formula  symmetry  functional  result
Tl2CsPBr6  R3m, no. 160  r²SCAN+rVV10 shifted to the HSE06 gap  refractive index extrapolated to infinite wavelength 2.18; clamped-ion dielectric permittivity ε(∞) 4.75; refractive index at 589 nm 2.36; Δn (long-wavelength limit) 0.069; optical anisotropy Δn (589 nm) 0.097; ν_d 7.2
RbFr2At3  P-3m1, no. 164  r²SCAN shifted to the HSE06 gap+SOC  refractive index extrapolated to infinite wavelength 1.83; clamped-ion dielectric permittivity ε(∞) 3.34; refractive index at 589 nm 1.90; Δn (long-wavelength limit) 0.006; optical anisotropy Δn (589 nm) 0.008; ν_d 13
β-Rh2O3  -  r²SCAN shifted to the HSE06 gap  refractive index extrapolated to infinite wavelength 3.24; clamped-ion dielectric permittivity ε(∞) 10.5; refractive index at 589 nm 3.67; Δn (long-wavelength limit) 0.165; optical anisotropy Δn (589 nm) 0.256; lowest photon energy with direct absorption coefficient α_dir ≥ 1 μm⁻¹ 2.48 eV
LuSI  Pmmn  r²SCAN+rVV10 shifted to the HSE06 gap  refractive index extrapolated to infinite wavelength 2.21; clamped-ion dielectric permittivity ε(∞) 4.87; refractive index at 589 nm 2.31; Δn (long-wavelength limit) 0.095; optical anisotropy Δn (589 nm) 0.120; ν_d 16